the reaction SiH4* → SiH3* + H* on Mo(110) precovered with 5.3 Cl per nm², 1.12 nm² cell by harmonic transition-state theory on RPBE//rev-vdW-DF2 (remark: the layer rearranges into a higher form than its reference, and a lower one may exist) → common logarithm of the rate constant of the back reaction in s⁻¹ per site, at 300 °C and unit coverages 7.7, log10 of the reactive sticking probability at 300 °C, assuming no blocking by the layer 0.0